First-principles data

At the PBEsol level, a single zinc atom on the (100) face of palladium shows an adatom–Pd bond length (shortest) at the lowest-barrier diffusion transition state of 2.40 angstrom, an adatom z coordinate at the saddle point of the easiest hop, with the clean surface's topmost atom at z = 0 of 1.91 angstrom, a net Bader charge at the saddle point of the lowest-energy hopping path of 0.36 e and an absolute value of the Hirshfeld-projected spin moment on the adatom, easiest-hop TS of 0.00 μB.